First-principles data

We ran revTPSS on lutetium on the tantalum site (LuTa) in TaSi$_{4}$C$_{5}$ (space group P3m1, no. 156) (site fraction 1/4) and found that its density of electronic states g(E) within roughly 0.4 eV on either side of the Fermi level is 0.157 states/eV per atom.

When sulfur on the oxygen site (SO) (site 1 of 3) in Cu$_{3}$YBa$_{2}$O$_{8}$ (space group P4/mmm, no. 123) (12.5% S doping) is calculated with DFT-r2SCAN, the density of electronic states g(E) within roughly 0.4 eV on either side of the Fermi level is 0.506 states/eV per atom.

When tantalum on the vanadium site (Ta$_{\mathrm{V}}$) in D022 Al$_{3}$V (11.1% Ta doping) is calculated with DFT-PBEsol, the density of electronic states g(E) within roughly 0.4 eV on either side of the Fermi level is 0.279 states/eV per atom.

We ran DFT-PBE on a neutral silicon antisite on the nickel site (SiNi) in NiTiSi$_{2}$ (space group P4/mmm, no. 123) (cell size N$_{atoms}$ = 32) and found that its density of electronic states g(E) within roughly 0.4 eV on either side of the Fermi level is 0.477 states/eV per atom.

When HgPtSi$_{2}$ (space group P$\bar{3}$m1, no. 164) is calculated with DFT (LDA), the density of electronic states g(E) within roughly 0.4 eV on either side of the Fermi level is 0.370 states/eV per atom.

We ran DFT-PBE on tantalum on the tungsten site (TaW) in ReWO$_{6}$ (space group P4/mmm, no. 123) (site fraction 1/4) and found that its density of electronic states g(E) within roughly 0.4 eV on either side of the Fermi level is 0.148 states/eV per atom.

We ran DFT-r2SCAN on palladium on the nickel site (PdNi) in Zn$_{2}$CuNi (space group Pmmm, no. 47) (in-plane biaxial strain of -2.4%, (010)-oriented ({001} in the tetragonal setting), 1 of 8 sites doped) and found that its density of electronic states g(E) within roughly 0.4 eV on either side of the Fermi level is 0.356 states/eV per atom.

We ran DFT (LDA) on Sb substituting for Si (site 4 of 8) in ZrTi2TaSi8 (space group Pmm2) (3.12% Sb) and found that its density of electronic states g(E) within roughly 0.4 eV on either side of the Fermi level is 0.389 states/eV per atom.

We ran DFT-r2SCAN on platinum on the palladium site (PtPd) (11-fold site) in CdPd$_{5}$Se (space group P4/mmm, no. 123) (5% Pt doping) and found that its density of electronic states g(E) within roughly 0.4 eV on either side of the Fermi level is 0.342 states/eV per atom.

When a neutral vacancy on the zirconium sublattice (VZr) in Ti$_{2}$ZrHfN$_{2}$ (space group Cmmm, no. 65) (cell size N$_{atoms}$ = 24) is calculated with DFT-r2SCAN, the density of electronic states g(E) within roughly 0.4 eV on either side of the Fermi level is 0.553 states/eV per atom.

We ran DFT-PBEsol on a neutral silicon antisite on the titanium site (SiTi) in C49 TiSi$_{2}$ (space group Cmcm, no. 63) (cell size N$_{atoms}$ = 30) and found that its density of electronic states g(E) within roughly 0.4 eV on either side of the Fermi level is 0.310 states/eV per atom.

When a neutral zirconium antisite on the tungsten site (ZrW) in WZrS$_{2}$ (space group Pmm2, no. 25) (cell size N$_{atoms}$ = 32) is calculated with DFT-PBE, the density of electronic states g(E) within roughly 0.4 eV on either side of the Fermi level is 0.519 states/eV per atom.

We ran DFT-PBEsol on a neutral Al vacancy (next to 8 Rh) in IrRh4Al5 (space group P4/m) (30-atom cell) (remark: doubtful) and found that its density of electronic states g(E) within roughly 0.4 eV on either side of the Fermi level is 0.194 states/eV per atom.

When a neutral vacancy on the silicon sublattice (VSi) (site 1 of 9) in Si$_{3}$C (space group P3m1, no. 156) (cell size N$_{atoms}$ = 36) is calculated with GFN1-xTB (tight binding), the density of electronic states g(E) within roughly 0.4 eV on either side of the Fermi level is 0.204 states/eV per atom.

We ran DFT-PBEsol on arsenic on the silicon site (AsSi) in WGeSi (space group P4/nmm, no. 129) (site fraction 1/8) and found that its density of electronic states g(E) within roughly 0.4 eV on either side of the Fermi level is 0.221 states/eV per atom.

We ran BLYP on Pd$_{3}$B (space group Pnma, no. 62) and found that its density of electronic states g(E) within roughly 0.4 eV on either side of the Fermi level is 0.372 states/eV per atom.

When CsCl-type TiFe is calculated with DFT-PBEsol, the density of electronic states g(E) within roughly 0.4 eV on either side of the Fermi level is 0.394 states/eV per atom.

When NbW$_{2}$TaC$_{3}$ (space group Cm, no. 8) is calculated with DFT-r2SCAN, the density of electronic states g(E) within roughly 0.4 eV on either side of the Fermi level is 0.379 states/eV per atom and the mixing energy relative to Ta$_{3}$NbC$_{3}$ and W$_{3}$NbC$_{3}$ in the R3m structure is 9.721 meV per atom.

When NiCoBa$_{2}$O$_{5}$ (space group P4/mmm, no. 123) is calculated with WC, the density of electronic states g(E) within roughly 0.4 eV on either side of the Fermi level is 0.712 states/eV per atom, the near-E$_{F}$ spin polarization is -76.43 % and the maximum local spin moment is 2.388 Bohr magnetons.

We ran DFT-PBE on CaCu5-type LaCu5 (space group P6/mmm) and found that its density of electronic states g(E) within roughly 0.4 eV on either side of the Fermi level is 0.624 states/eV per atom.

We ran LAK on Ge$_{2}$Si$_{9}$C (space group P3m1, no. 156) (remark: doubtful: the average over energy may be far from the value at the Fermi level itself, and can even change the other way) and found that its density of electronic states g(E) within roughly 0.4 eV on either side of the Fermi level is 0.040 states/eV per atom.

When GeSi$_{3}$C$_{3}$Sn (space group P3m1, no. 156) is calculated with DFT (LDA), the density of electronic states g(E) within roughly 0.4 eV on either side of the Fermi level is 0.128 states/eV per atom.

When an atomically thin sheet of Sn$_{2}$Ge$_{2}$Se$_{7}$O is calculated with DFT-PBEsol, the density of electronic states g(E) within roughly 0.4 eV on either side of the Fermi level is 0.197 states/eV per atom.

When WNb$_{5}$Ta$_{2}$C$_{2}$N$_{6}$ (space group I4mm, no. 107) is calculated with revTPSS, the density of electronic states g(E) within roughly 0.4 eV on either side of the Fermi level is 0.414 states/eV per atom.

When a neutral vacancy on the ruthenium sublattice (VRu) in NbRuO$_{4}$ (space group Cmmm, no. 65) (cell size N$_{atoms}$ = 24) is calculated with DFT-r2SCAN, the density of electronic states g(E) within roughly 0.4 eV on either side of the Fermi level is 0.555 states/eV per atom.

When a neutral vacancy on the silicon sublattice (VSi) (site 5 of 5) in ordered Si$_{2.5}$Ge$_{0.5}$C$_{2}$ (space group Cm, no. 8) (cell size N$_{atoms}$ = 30) is calculated with DFT-r2SCAN, the density of electronic states g(E) within roughly 0.4 eV on either side of the Fermi level is 0.005 states/eV per atom.

We ran DFT-PBE on bromine on the tellurium site (BrTe) (next to 6 Ge) in Ge$_{2}$SbAuTe$_{5}$ (space group P3m1, no. 156) (site fraction 1/20) and found that its density of electronic states g(E) within roughly 0.4 eV on either side of the Fermi level is 0.383 states/eV per atom.

When TaTi3C4 (space group C2/m) is calculated with DFT-PBEsol, the density of electronic states g(E) within roughly 0.4 eV on either side of the Fermi level is 0.229 states/eV per atom.

We ran DFT-PBE on germanium on the arsenic site (GeAs) (next to 6 Hf and 3 Ru) in Ru$_{2}$Hf$_{2}$AsP (space group P$\bar{6}$, no. 174) (site fraction 1/6) and found that its density of electronic states g(E) within roughly 0.4 eV on either side of the Fermi level is 0.474 states/eV per atom.

We ran DFT-PBEsol on a neutral Al vacancy in ThAl4C4 (space group I4/m) (27-atom cell) and found that its density of electronic states g(E) within roughly 0.4 eV on either side of the Fermi level is 0.403 states/eV per atom.

We ran DFT (LDA) on PbTa$_{3}$ (space group Pm$\bar{3}$n, no. 223) (remark: doubtful) and found that its density of electronic states g(E) within roughly 0.4 eV on either side of the Fermi level is 0.891 states/eV per atom.

When germanium on the aluminum site (GeAl) (next to 6 Al and 6 Zn) in Al$_{5}$Zn$_{2}$ (space group C2/m, no. 12) (4% Ge doping) is calculated with DFT-PBEsol, the density of electronic states g(E) within roughly 0.4 eV on either side of the Fermi level is 0.358 states/eV per atom.